Computed values

[SCAN] Fe12CoNiPt2 (I4/mmm) (remark: doubtful: it includes the strain energy of another functional's geometry): mixing energy relative to Fe6CoPt and Fe6NiPt in the P4/mmm structure = 0.122 meV/atom